We ran HSE06 on r2SCAN geometries on an O atom (neighbours Ga at 1.88 Å (which has 3 O), Ga at 1.88 Å (4 O), Zn at 2.09 Å (4 O); 2.52 Å from the defect) at an O vacancy (charge +1; the missing O was bonded to 2 Ga and 2 Zn; nearest metals Ga at 1.8 Å, Zn at 2.0 Å, Zn at 2.3 Å, Ga at 2.4 Å and Ga at 3.6 Å) in amorphous InGaZnO4 generated with a cooling rate of 3 K/ps (remark: a learned potential made the glass; this form is never the stable one in HSE06) and found that its s-orbital spin population in the atom's PAW sphere is 0.005 electrons and its p-orbital spin population in the atom's PAW sphere is 0.047 electrons.
When w-GaN ((0001) film at -2% biaxial strain, uniform polarization reversal through the layered hexagonal structure) is calculated with r²SCAN (remark: not checked against measurements), the ferroelectric switching barrier is 683.9 meV per formula unit.
We ran HSE06-D3(BJ)//r2SCAN+rVV10 with a ωB97M-V cluster correction on the etch step (*Ge)2(*GeCl)GeCl + H2O(g) + H2O(g) → (*Ge)2(*GeCl)Ge(OH) + HCl(g) + H2O(g) (H2O replacing Cl, with a second H2O as the proton's relay) on (2×1)-reconstructed Ge(100) surface with each dimer atom capped by a single Cl (1.28 nm² cell) (remark: not checked against measurements) and found that its E_coads (both molecules before reaction, negative when bound) is -0.98 eV, its reaction energy ΔEr (free reactants → free products) is 0.57 eV, its E(adsorbed products) − E(separated reactants) is -0.10 eV and its energy required to desorb both gaseous products is 0.67 eV.
When the aqueous reaction Si(NH2)3-NHSi(NH2)3 + HF + H3O⁺ (Si–N cleavage, silicon nitride cluster model) (3 further explicit waters, etchant at 1 mol/L, its parts already together, associative path) is calculated with ωB97M-V/C-PCM//B3LYP-D4 (remark: this method missed its lab check; probably overstates the barrier, as another protonated group would leave first; ωB97M-V's Si-N barriers are far below those from measured etch rates), the Gibbs energy of activation at 25 °C taken as the largest increase from the reactants or any preceding minimum is 59.3 kJ mol⁻¹ and the log10 of the pseudo-first-order Eyring rate constant per bond in s⁻¹ at 25 °C and 1 mol/L preassociated etchant is 2.4.
When Si dangling bond with two Si and one O back bonds near the interface of Si(001) with a HfO2/SiO2 stack (0.5 Å into the Si from interface 4, the lower (001) face of Si against SiO2, total charge 0, reaction: among the atoms of Si-H + HF, a step that breaks Si-H, O-H and Hf-F and forms Si-F, Hf-H and H-H) is calculated with HSE (remark: one path at one site in one model; a more direct path may be much lower; the start differs between HSE06 and r2SCAN; not checked against measurements), the forward activation energy is 3.09 eV.
When anatase-phase TiO2 in which 4 Ga and 4 Sb replace Ti atoms in a cell of 8 formula units (lowest arrangement found, stress-free, space group P2/c) is calculated with GGA-PBEsol (remark: not checked against measurements), the frequency of the lowest optical mode at Γ in the 24-atom cell without LO-TO splitting is 67 cm-1 and the highest zone-centre optical phonon frequency in the 24-atom cell without LO-TO splitting is 785 cm-1.
We ran transition-state theory with Eckart tunneling on r2SCAN-D4//ωB97X-D3(BJ) on the gas-phase silylation TiCl4 + SiH4 → Ti(SiH3)Cl3 + HCl (remark: not checked against measurements) and found that its base-10 logarithm of the limiting high-pressure rate constant k∞ in cm³ molecule⁻¹ s⁻¹ at 100 °C is -38.1, its base-10 logarithm of the limiting high-pressure rate constant k∞ in cm³ molecule⁻¹ s⁻¹ at 200 °C is -32.7, its base-10 logarithm of the limiting high-pressure rate constant k∞ in cm³ molecule⁻¹ s⁻¹ at 300 °C is -29.1 and its base-10 logarithm of the limiting high-pressure rate constant k∞ in cm³ molecule⁻¹ s⁻¹ at 400 °C is -26.5.
We ran rev-vdW-DF2 on an ordered monolayer of the carboxylic acid C13H23F3O2 (R-COOH → RCOO* + ½ H2, R = 12,12,12-trifluorododecyl) on unmodified copper (111) (3.64 molecules per nm², 1 per cell) (remark: this kind of calculation missed its lab check; such tilts were far too large) and found that its inclination of the molecular tails to the surface normal is 48 degrees.
When wurtzite Al0.75Sc0.25N with As on 2.08% of the anion sites (stress-free, one quasi-random Al36Sc12N47As cell) is calculated with r2SCAN+rVV10, the Al effective coordination number is 3.9, the average bond length of Al is 1.904 angstrom, the Sc effective coordination number is 4.0, the average bond length of Sc is 2.084 angstrom, the N effective coordination number is 3.8 and the average bond length of N is 1.933 angstrom.
When Ba3Hg10In (space group No. 71) (r2SCAN structure, axes a < b < c) is calculated with r2SCAN + Boltzmann transport with a constant mean free path (remark: this method missed its lab check; a component's sign depends on the scattering that is assumed; the bands' parts of the mean Hall coefficient nearly cancel, so unequal scattering could change even its sign), the low-field ordinary Hall constant at 295 K for a field applied along the a direction (positive if hole-like) is 1.41 ×10⁻¹⁰ m³/C, the ordinary Hall effect (OHE) coefficient in a weak b-axis magnetic field at 295 K (negative for electrons) is 0.120 ×10⁻¹⁰ m³/C, the weak-field ordinary Hall constant at 295 K for a c-axis field (positive if hole-like) is -3.23 ×10⁻¹⁰ m³/C and the ordinary ⟨RH⟩ (295 K, B → 0, orientation average) is -0.567 ×10⁻¹⁰ m³/C.
We ran r2SCAN on r2SCAN+rVV10 geometries on a Cl atom (bonded to Si of the surface) of reacted BCl3 (split into BCl2F (with F from the slab, with no bond to the surface) and Cl (on Si)) on Si(100)-(2×1), with one F on each dimer atom (coverage 0.85 per nm²) (remark: other products may be lower) and found that its Bader charge on Cl in the ground state is -0.73 e, its Bader charge of Cl with the core hole (hole charge included) is 0.00 e and its Bader electrons gained by the adsorbate upon core-hole creation (overestimates the charge transfer) is 0.26.
We ran rev-vdW-DF2//r2SCAN+rVV10 on H2 adsorbed on a full inhibitor layer of (diethylamino)trimethylsilane (bound by SiMe3(NEt2) + H* → SiC3H9* + C4H11N; 2.8 per nm²) on OH-terminated amorphous SiO2 (4.1 OH nm⁻²) (1.45 nm² cell) (remark: r2SCAN+rVV10 missed its lab check on layers' densities and losses; one patch of a glass that a learned potential made; the slab has a lower form) and found that its adsorption energy of the intact molecule, negative when bound is -0.04 eV.